Calculated properties

CuSn$_{2}$ (Pnma, #62), (0 0 1) surface, 11.7 Å film; HSE06 (remark: doubtful); density of states within about 0.2 eV of the Fermi level 0.429 states/eV per atom
NiCu$_{4}$ (I4/m, #87), (1 1 0) surface, 4.0 Å film; GGA-PBEsol (remark: doubtful); density of states within about 0.2 eV of the Fermi level 0.604 states/eV per atom
Pd2AuAg2In2 (C2/m); HSE06; density of states within about 0.2 eV of the Fermi level 0.258 states/eV per atom
UCoP$_{2}$ (P4/nmm, #129), (1 0 0) surface, 5.5 Å film; BEEF-vdW; density of states within about 0.2 eV of the Fermi level 1.440 states/eV per atom; spin polarisation near the Fermi level 51.56 %; largest spin moment on one atom 2.281 μB